Simulation summary

yttrium scandium iridium germanide (YScIr2Ge4) [Immm], 193Ir Mössbauer spectroscopy; r2SCAN; isomer shift at Ir nuclei with respect to a metallic Ir absorber: 0.27 mm/s
Nb4Ru5Ir4 [I4/m], 193Ir Mössbauer spectrum; r2SCAN; isomer shift at Ir nuclei with respect to a metallic Ir absorber: 0.82 mm/s
barium iridium boride (BaIrB) [Cmce], 193Ir Mössbauer spectroscopy; r2SCAN; isomer shift at Ir nuclei with respect to a metallic Ir absorber: 1.81 mm/s
Sc-Hf-Ni-Ir compound ScHfNiIr [F-43m], 193Ir Mössbauer spectroscopy; r2SCAN; isomer shift at Ir nuclei with respect to a metallic Ir absorber: 2.29 mm/s
Hf-Mn-Ir compound Hf4MnIr2 [R-3m], 193Ir Mössbauer spectroscopy; r2SCAN; isomer shift at Ir nuclei with respect to a metallic Ir absorber: 2.33 mm/s
Ba6IrPd2Au [R3], 193Ir Mössbauer spectrum; r2SCAN; isomer shift at Ir nuclei with respect to a metallic Ir absorber: 3.02 mm/s
gallium iridium sulfide (GaIrS3) [P2_1/m], 193Ir Mössbauer spectroscopy; r2SCAN+rVV10; isomer shift at Ir nuclei with respect to a metallic Ir absorber: -0.80 mm/s
dysprosium iridium silicide (DyIr2Si2) [I4/mmm], 193Ir Mössbauer spectroscopy; r2SCAN; isomer shift at Ir nuclei with respect to a metallic Ir absorber: -0.08 mm/s
KIrH2Cl8 [P-1], 193Ir Mössbauer spectroscopy; r2SCAN+rVV10; isomer shift at Ir nuclei with respect to a metallic Ir absorber: -0.37 mm/s
scandium iridium platinum silicide (Sc2IrPt3Si4) [P-4m2], 193Ir Mössbauer spectroscopy; r2SCAN; isomer shift at Ir nuclei with respect to a metallic Ir absorber: -0.18 mm/s
Hf-Ru-Ir compound HfRuIr2 [P4/mmm], 193Ir Mössbauer spectroscopy; r2SCAN; isomer shift at Ir nuclei with respect to a metallic Ir absorber: 0.88 mm/s
lanthanum nickel iridium germanide (La2Ni3IrGe4) [P-4m2], 193Ir Mössbauer spectroscopy; r2SCAN; isomer shift at Ir nuclei with respect to a metallic Ir absorber: 0.06 mm/s
rubidium iridium fluoride (RbIr2F11) [Ibam], 193Ir Mössbauer spectroscopy; r2SCAN; isomer shift at Ir nuclei with respect to a metallic Ir absorber: -0.53 mm/s
Y-Ir-Sn compound Y2IrSn6 [Cmmm], 193Ir Mössbauer spectroscopy; r2SCAN; isomer shift at Ir nuclei with respect to a metallic Ir absorber: -0.32 mm/s
Co-Ir compound CoIr [Pmma], 193Ir Mössbauer spectroscopy; r2SCAN; isomer shift at Ir nuclei with respect to a metallic Ir absorber: 0.56 mm/s
Ir2MoIn [P4/mmm], 193Ir Mössbauer spectrum; r2SCAN; isomer shift at Ir nuclei with respect to a metallic Ir absorber: 0.28 mm/s
Co8Ir [I4/mmm], 193Ir Mössbauer spectrum; r2SCAN; isomer shift at Ir nuclei with respect to a metallic Ir absorber: 0.89 mm/s
thorium iridium iodide (Th2IrI2) [C2/m], 193Ir Mössbauer spectroscopy; r2SCAN+rVV10; isomer shift at Ir nuclei with respect to a metallic Ir absorber: 3.94 mm/s
Sc-Rh-Ir compound Sc4Rh3Ir [I4/mmm], 193Ir Mössbauer spectroscopy; r2SCAN; isomer shift at Ir nuclei with respect to a metallic Ir absorber: 1.47 mm/s
Ca-Ir-Ga-Al compound CaIrGaAl3 [Pmma], 193Ir Mössbauer spectroscopy; r2SCAN; isomer shift at Ir nuclei with respect to a metallic Ir absorber: 0.82 mm/s
Y10IrAl3 [P63/mmc], 193Ir Mössbauer spectrum; r2SCAN; isomer shift at Ir nuclei with respect to a metallic Ir absorber: 2.87 mm/s
Fe-Co-Ir compound FeCoIr [I4mm], 193Ir Mössbauer spectroscopy; r2SCAN; isomer shift at Ir nuclei with respect to a metallic Ir absorber: 0.09 mm/s
Ir-Pt compound IrPt3 [P4/nmm], 193Ir Mössbauer spectroscopy; r2SCAN; isomer shift at Ir nuclei with respect to a metallic Ir absorber: -0.12 mm/s
Sr2IrSnN [P4/mmm], 193Ir Mössbauer spectrum; r2SCAN; isomer shift at Ir nuclei with respect to a metallic Ir absorber: 1.46 mm/s
yttrium iridium boride (YIr4B4) [P4_2/n], 193Ir Mössbauer spectroscopy; r2SCAN; isomer shift at Ir nuclei with respect to a metallic Ir absorber: 0.11 mm/s
La8RhIr3Au3 [R-3m], 193Ir Mössbauer spectrum; r2SCAN; isomer shift at Ir nuclei with respect to a metallic Ir absorber: 3.65 mm/s
La3IrAl3Sn2 [P-62m], 193Ir Mössbauer spectrum; r2SCAN; isomer shift at Ir nuclei with respect to a metallic Ir absorber: 0.70 mm/s
IrAl4Ge [I41/amd], 193Ir Mössbauer spectrum; r2SCAN; isomer shift at Ir nuclei with respect to a metallic Ir absorber: 1.20 mm/s
magnesium iridium arsenide (MgIrAs) [P-62m], 193Ir Mössbauer spectroscopy; r2SCAN; isomer shift at Ir nuclei with respect to a metallic Ir absorber: -0.79 mm/s
V-Ir-Zn compound VIrZn2 [F-43m], 193Ir Mössbauer spectroscopy; r2SCAN; isomer shift at Ir nuclei with respect to a metallic Ir absorber: 1.01 mm/s; Mössbauer quadrupole splitting of iridium: 0.00 mm/s
iron iridium sulfide (FeIrS4) [P2_1/c], 193Ir Mössbauer spectroscopy; r2SCAN; isomer shift at Ir nuclei with respect to a metallic Ir absorber: -0.51 mm/s
niobium iridium telluride (Nb2IrTe6) [C2/m], 193Ir Mössbauer spectroscopy; r2SCAN+rVV10; isomer shift at Ir nuclei with respect to a metallic Ir absorber: -0.52 mm/s